crystal  symmetry  case  functional  result
TiMgSc2C  P4/mmm, No. 123  -  r2SCAN  L* 74; a* 3; color parameter b* -2; CIELAB chroma C* 3
Bi4RuCl2  I4/m, No. 87  -  r2SCAN+rVV10  number of 3p electrons per chlorine atom in filled states 5.5; barycentre of the filled part of the Cl 3p band referenced to the valence band edge Ev -3.35 eV
LiNH3I  Cmc21, No. 36  -  r2SCAN+rVV10  mean Li Bader volume 3.9 Å^3; mean N Bader volume 19.4 Å^3; mean H Bader volume 4.4 Å^3; mean I Bader volume 57.6 Å^3
Ca2Ir12Si7  P-6  193Ir Mössbauer spectrum  r2SCAN  site-averaged isomer shift δIS (rel. to Ir metal) -0.44 mm/s
Rh2TiY  P4/mmm, No. 123  -  r2SCAN  average volume per atom 17.2 A^3/atom
Sn2PbRb2Se4  C2/m, No. 12  -  r2SCAN+rVV10  enthalpy of formation -0.85 eV/atom
SnBaS2  P21/c, No. 14  -  r2SCAN+rVV10  energy offset between the first and second valence bands 0.05 eV
TiAl2Ac3O9  C2/m, No. 12  -  r2SCAN+U  ΔE to next VB (same spin) 2.81 eV